DFT results

Crystal & Symmetry & observed & Theory & Remark & Result \\
\hline
ilmenite NaSbO3 & R-3 & density = 4.95 g/cm³ (brizziite, calculated from X-ray cell) & r2SCAN+rVV10 & - & crystallographic density Dx 5.01 g/cc; energy relative to the most stable decomposition products -75 meV per atom; cohesive energy of the solid 4.33 eV/atom \\
orthorhombic Tc₂Co₃Al & Cmmm & - & r2SCAN & - & site magnetic moment (max.) 1.81 Bohr magnetons; saturation magnetisation μ_0M_s 1.13 T; absolute value of the spin polarization at EF 19 %; FM stabilisation energy against the most favourable competing order 31 meV per magnetic atom \\
cryolite-type Na₃ScCl₆(010) & - & - & r2SCAN & - & surface energy 0.25 J/m^2 \\
orthorhombic calcium pyroniobate & Cmcm & - & r2SCAN & - & net magnetic moment μ 0.00 μ_B/atom \\
orthorhombic La₂RuC₄ & Ibam & - & r2SCAN & - & crystallographic density Dx 6.40 g/cc; energy relative to the most stable decomposition products 19 meV per atom; cohesive energy of the solid 6.67 eV/atom; DOS(EF) 0.15 per eV per atom \\
monoclinic Ni₂V₄O₉ & Cc & - & r2SCAN+U+rVV10 & the magnetic order is undecided & net magnetic moment μ 0.13 μ_B/atom \\
tetragonal InSn₂Sb & I-42d & - & MS2 & - & net magnetic moment μ 0.00 μ_B/atom \\
SnVO4 & Cmmm & - & PBEsol+DMFT at 600 K, paramagnetic & - & max. local √⟨m_z²⟩ (DMFT) 1.53 Bohr magnetons; largest PM-state long-lived site magnetic moment along one axis calculated with DMFT 1.01 Bohr magnetons; paramagnetic DFT+DMFT gap 0.66 eV \\